Simulation summary

We ran r²SCAN on W₄RuRhAg₂ (space group Pmma) (superlattice with 2/2 periodicity) and found that its volume per atom is 15.4 Å3/atom.
We ran rev-vdW-DF2 on GeSeS (space group Pmmn) (superlattice with 4/4 periodicity) and found that its volume per atom is 23.9 Å3/atom.